Computed values

We ran rev-vdW-DF2 on OOH on the Ru(0001) surface at a hexafluoroacetylacetonate precoverage of 1.3 nm⁻² (1.59 nm² cell, hfac: hexafluoroacetylacetonate) and found that its net Bader charge of the adsorbate is -0.57 e, its adsorption-induced work function change is 0.02 eV and its largest harmonic frequency of the adsorbed species is 3545 cm⁻¹.